DFT results

SrCaMnSeO6 (I-4) was studied in HSE06 (remark: not the ground state), where its density of states within about 0.4 eV of the Fermi energy equals 0.035 states/eV per atom, its spin polarization near EF equals 86.02 % and its largest local spin magnetic moment μ_spin equals 2.940 Bohr magnetons.